DFT results

ScZrSnN (P3̄m1, #164) by PET-OMAD-S (machine-learned potential) (remark: without LO-TO splitting) -> highest-frequency Γ mode without LO–TO splitting 515 cm^-1